First-principles data

a learned potential, on slabs that it relaxed and DFT didn't run on SnTa2O6 in C2/c finished: weighted surface energy ⟨γ⟩ from the Wulff construction (slabs optimised with an ML potential, not with DFT) = 0.81 J m⁻², relative area of the predominant {hkl} family on the equilibrium crystal shape (ECS), from MLIP-optimized slabs without DFT reoptimization = 39 %, Wulff shape flatness (MLIP-relaxed slabs, no DFT relaxation) = 1.66, elongation of the Wulff polyhedron based on surface slabs relaxed by a machine-learned force field instead of DFT = 1.01, sphericity Ψ of the Wulff construction from slabs optimized with a machine-learned interatomic potential and not with DFT = 0.87
a learned potential, on slabs that it relaxed and DFT didn't run on ordered HgIn0.5Ga0.5 in I-42d, face: (0 0 1) finished: weighted surface energy ⟨γ⟩ from the Wulff construction (slabs optimised with an ML potential, not with DFT) = 0.52 J m⁻², relative area of the predominant {hkl} family on the equilibrium crystal shape (ECS), from MLIP-optimized slabs without DFT reoptimization = 52 %, Wulff shape flatness (MLIP-relaxed slabs, no DFT relaxation) = 1, elongation of the Wulff polyhedron based on surface slabs relaxed by a machine-learned force field instead of DFT = 1.04, sphericity Ψ of the Wulff construction from slabs optimized with a machine-learned interatomic potential and not with DFT = 0.94, {001} contribution to the surface area of the equilibrium crystal shape (ECS), from slabs optimized with an ML potential rather than DFT = 6 %
a learned potential, on slabs that it relaxed and DFT didn't run on KCuIn2S4 in I-42m, face: (0 0 1) finished: weighted surface energy ⟨γ⟩ from the Wulff construction (slabs optimised with an ML potential, not with DFT) = 0.25 J m⁻², relative area of the predominant {hkl} family on the equilibrium crystal shape (ECS), from MLIP-optimized slabs without DFT reoptimization = 59 %, Wulff shape flatness (MLIP-relaxed slabs, no DFT relaxation) = 1.32, elongation of the Wulff polyhedron based on surface slabs relaxed by a machine-learned force field instead of DFT = 1, sphericity Ψ of the Wulff construction from slabs optimized with a machine-learned interatomic potential and not with DFT = 0.81, {001} contribution to the surface area of the equilibrium crystal shape (ECS), from slabs optimized with an ML potential rather than DFT = 38 %
a learned potential, on slabs that it relaxed and DFT didn't run on scheelite-type lutetium vanadate in I41/a finished: weighted surface energy ⟨γ⟩ from the Wulff construction (slabs optimised with an ML potential, not with DFT) = 1.15 J m⁻², relative area of the predominant {hkl} family on the equilibrium crystal shape (ECS), from MLIP-optimized slabs without DFT reoptimization = 23 %, Wulff shape flatness (MLIP-relaxed slabs, no DFT relaxation) = 1.2, elongation of the Wulff polyhedron based on surface slabs relaxed by a machine-learned force field instead of DFT = 1, sphericity Ψ of the Wulff construction from slabs optimized with a machine-learned interatomic potential and not with DFT = 0.95
a learned potential, on slabs that it relaxed and DFT didn't run on rhombohedral lanthanum aluminium oxide finished: weighted surface energy ⟨γ⟩ from the Wulff construction (slabs optimised with an ML potential, not with DFT) = 1.81 J m⁻², relative area of the predominant {hkl} family on the equilibrium crystal shape (ECS), from MLIP-optimized slabs without DFT reoptimization = 24 %, Wulff shape flatness (MLIP-relaxed slabs, no DFT relaxation) = 1.01, elongation of the Wulff polyhedron based on surface slabs relaxed by a machine-learned force field instead of DFT = 1, sphericity Ψ of the Wulff construction from slabs optimized with a machine-learned interatomic potential and not with DFT = 0.96
a learned potential, on slabs that it relaxed and DFT didn't run on dipotassium tetrafluoroberyllate in Pnma finished: weighted surface energy ⟨γ⟩ from the Wulff construction (slabs optimised with an ML potential, not with DFT) = 0.40 J m⁻², relative area of the predominant {hkl} family on the equilibrium crystal shape (ECS), from MLIP-optimized slabs without DFT reoptimization = 23 %, Wulff shape flatness (MLIP-relaxed slabs, no DFT relaxation) = 1.08, elongation of the Wulff polyhedron based on surface slabs relaxed by a machine-learned force field instead of DFT = 1, sphericity Ψ of the Wulff construction from slabs optimized with a machine-learned interatomic potential and not with DFT = 0.95
a learned potential, on slabs that it relaxed and DFT didn't run on CsTi9AlSn2Bi4 in P-6m2 finished: weighted surface energy ⟨γ⟩ from the Wulff construction (slabs optimised with an ML potential, not with DFT) = 0.57 J m⁻², relative area of the predominant {hkl} family on the equilibrium crystal shape (ECS), from MLIP-optimized slabs without DFT reoptimization = 68 %, Wulff shape flatness (MLIP-relaxed slabs, no DFT relaxation) = 4.25, elongation of the Wulff polyhedron based on surface slabs relaxed by a machine-learned force field instead of DFT = 1, sphericity Ψ of the Wulff construction from slabs optimized with a machine-learned interatomic potential and not with DFT = 0.67
a learned potential, on slabs that it relaxed and DFT didn't run on TlBiMoO5 in C2/m finished: weighted surface energy ⟨γ⟩ from the Wulff construction (slabs optimised with an ML potential, not with DFT) = 0.34 J m⁻², relative area of the predominant {hkl} family on the equilibrium crystal shape (ECS), from MLIP-optimized slabs without DFT reoptimization = 43 %, Wulff shape flatness (MLIP-relaxed slabs, no DFT relaxation) = 1.21, elongation of the Wulff polyhedron based on surface slabs relaxed by a machine-learned force field instead of DFT = 1.1, sphericity Ψ of the Wulff construction from slabs optimized with a machine-learned interatomic potential and not with DFT = 0.92
a learned potential, on slabs that it relaxed and DFT didn't run on CuIn5S8 in R-3m finished: weighted surface energy ⟨γ⟩ from the Wulff construction (slabs optimised with an ML potential, not with DFT) = 0.56 J m⁻², relative area of the predominant {hkl} family on the equilibrium crystal shape (ECS), from MLIP-optimized slabs without DFT reoptimization = 39 %, Wulff shape flatness (MLIP-relaxed slabs, no DFT relaxation) = 1.12, elongation of the Wulff polyhedron based on surface slabs relaxed by a machine-learned force field instead of DFT = 1, sphericity Ψ of the Wulff construction from slabs optimized with a machine-learned interatomic potential and not with DFT = 0.93
a learned potential, on slabs that it relaxed and DFT didn't run on V2W2O11 in Pbam finished: weighted surface energy ⟨γ⟩ from the Wulff construction (slabs optimised with an ML potential, not with DFT) = 0.46 J m⁻², relative area of the predominant {hkl} family on the equilibrium crystal shape (ECS), from MLIP-optimized slabs without DFT reoptimization = 44 %, Wulff shape flatness (MLIP-relaxed slabs, no DFT relaxation) = 1.36, elongation of the Wulff polyhedron based on surface slabs relaxed by a machine-learned force field instead of DFT = 1.26, sphericity Ψ of the Wulff construction from slabs optimized with a machine-learned interatomic potential and not with DFT = 0.89
a learned potential, on slabs that it relaxed and DFT didn't run on defect chalcopyrite CdIn2Te4 in I-4 finished: weighted surface energy ⟨γ⟩ from the Wulff construction (slabs optimised with an ML potential, not with DFT) = 0.55 J m⁻², relative area of the predominant {hkl} family on the equilibrium crystal shape (ECS), from MLIP-optimized slabs without DFT reoptimization = 34 %, Wulff shape flatness (MLIP-relaxed slabs, no DFT relaxation) = 1, elongation of the Wulff polyhedron based on surface slabs relaxed by a machine-learned force field instead of DFT = 1.05, sphericity Ψ of the Wulff construction from slabs optimized with a machine-learned interatomic potential and not with DFT = 0.96
a learned potential, on slabs that it relaxed and DFT didn't run on NaMg3InTe5 in P213 finished: weighted surface energy ⟨γ⟩ from the Wulff construction (slabs optimised with an ML potential, not with DFT) = 0.37 J m⁻², relative area of the predominant {hkl} family on the equilibrium crystal shape (ECS), from MLIP-optimized slabs without DFT reoptimization = 100 %, Wulff shape flatness (MLIP-relaxed slabs, no DFT relaxation) = 1, elongation of the Wulff polyhedron based on surface slabs relaxed by a machine-learned force field instead of DFT = 1, sphericity Ψ of the Wulff construction from slabs optimized with a machine-learned interatomic potential and not with DFT = 0.90
a learned potential, on slabs that it relaxed and DFT didn't run on NaRhBi in I4/mmm, face: (0 0 1) finished: weighted surface energy ⟨γ⟩ from the Wulff construction (slabs optimised with an ML potential, not with DFT) = 0.52 J m⁻², relative area of the predominant {hkl} family on the equilibrium crystal shape (ECS), from MLIP-optimized slabs without DFT reoptimization = 55 %, Wulff shape flatness (MLIP-relaxed slabs, no DFT relaxation) = 2.88, elongation of the Wulff polyhedron based on surface slabs relaxed by a machine-learned force field instead of DFT = 1, sphericity Ψ of the Wulff construction from slabs optimized with a machine-learned interatomic potential and not with DFT = 0.78, {001} contribution to the surface area of the equilibrium crystal shape (ECS), from slabs optimized with an ML potential rather than DFT = 55 %
a learned potential, on slabs that it relaxed and DFT didn't run on W2O3(PO4)2 in P42/m finished: weighted surface energy ⟨γ⟩ from the Wulff construction (slabs optimised with an ML potential, not with DFT) = 0.63 J m⁻², relative area of the predominant {hkl} family on the equilibrium crystal shape (ECS), from MLIP-optimized slabs without DFT reoptimization = 78 %, Wulff shape flatness (MLIP-relaxed slabs, no DFT relaxation) = 1, elongation of the Wulff polyhedron based on surface slabs relaxed by a machine-learned force field instead of DFT = 2.77, sphericity Ψ of the Wulff construction from slabs optimized with a machine-learned interatomic potential and not with DFT = 0.77
a learned potential, on slabs that it relaxed and DFT didn't run on Gd3Sb5O12 in I-43m finished: weighted surface energy ⟨γ⟩ from the Wulff construction (slabs optimised with an ML potential, not with DFT) = 1.01 J m⁻², relative area of the predominant {hkl} family on the equilibrium crystal shape (ECS), from MLIP-optimized slabs without DFT reoptimization = 79 %, Wulff shape flatness (MLIP-relaxed slabs, no DFT relaxation) = 1, elongation of the Wulff polyhedron based on surface slabs relaxed by a machine-learned force field instead of DFT = 1, sphericity Ψ of the Wulff construction from slabs optimized with a machine-learned interatomic potential and not with DFT = 0.96
a learned potential, on slabs that it relaxed and DFT didn't run on Cs2K2MgIn2As4 in Pccm finished: weighted surface energy ⟨γ⟩ from the Wulff construction (slabs optimised with an ML potential, not with DFT) = 0.20 J m⁻², relative area of the predominant {hkl} family on the equilibrium crystal shape (ECS), from MLIP-optimized slabs without DFT reoptimization = 48 %, Wulff shape flatness (MLIP-relaxed slabs, no DFT relaxation) = 1.14, elongation of the Wulff polyhedron based on surface slabs relaxed by a machine-learned force field instead of DFT = 3.36, sphericity Ψ of the Wulff construction from slabs optimized with a machine-learned interatomic potential and not with DFT = 0.70